Calculated properties

Calculations on O vacancy in DyNbO4 [I41/a] (in the growth that favours it most) with r2SCAN with HSE06 band edges (remark: further charges may be stable) yield a midgap formation energy of -0.06 eV.
With r²SCAN, we obtain for the (10-11) surface of Ba4ZrO6 [R-3c] (ending in Ba over O, from the bulk band edges) an ionization potential of 3.98 eV.
With r²SCAN, we obtain for the (20-1) surface of La2AuSn2 [C2/m] (ending in La over LaSn) an outward relaxation of surface La atoms relative to the slab center of -0.29 Å.
Calculations on the point defect Caᵢ in orthorhombic Ca₂HfO₄ [Pbam, #55] (in the growth that favours it most) with r2SCAN with HSE06 band edges (remark: further charges may be stable) yield a midgap formation energy of 1.04 eV.